DFT results

At the r²SCAN-D4/SMD//B3LYP-D4 level, the breaking of the Si-N bond by F⁻(aq) in silicon nitride modeled as the cluster SiF3-NHSi(OH)3 (3 further explicit waters, etchant at 1 mol/L, associative path) (remark: this method missed its lab check) shows a G(reactant complex) − G(separated reactants) at 25 °C of 0.8 kJ/mol, a Gibbs free energy of the first transition state (Si-F bond formation) relative to the separated reactants at 25 °C of 7.6 kJ/mol, a free energy of intermediate 1 (adduct) at 25 °C with respect to the separated reactants of -40.3 kJ/mol, a ΔG(separated reactants → transition state 2) for forming the Si–O bond at 25 °C of -4.0 kJ/mol, a G(INT2, adduct) − G(separated reactants) at 25 °C of -8.3 kJ/mol and a ΔG(separated reactants → TS3) at 25 °C with 2 H transfers in TS3 of -5.4 kJ/mol.
According to LC-ωPBE-D3(BJ)/SMD//B3LYP-D4, the aqueous oxidation of the Ge-Si bond of GeH3-SiH3 (a cluster model of SiGe) by ClO⁻ (3 further explicit waters, etchant at 1 mol/L, one-step oxidation) (remark: this method missed its lab check) has a G(reactant complex) − G(separated reactants) at 25 °C of 31.4 kJ/mol, a Gibbs energy of the transition state relative to the separated reactants (Ge-O forms, Si-O forms, Ge-Si breaks and O-Cl breaks, 25 °C) of 84.2 kJ/mol and a product-complex free energy at 25 °C, referenced to the free reactants of -365.4 kJ/mol.